Calculations on NiIr$_{3}$ [I4/mmm] with r2SCAN yield a spectral reflectance R(λ) at 450 nm of 74 %, a spectral reflectance R(λ) at 550 nm of 73 %, a spectral reflectance R(λ) at 633 nm of 76 % and a spectral reflectance R(λ) at 650 nm of 76 %.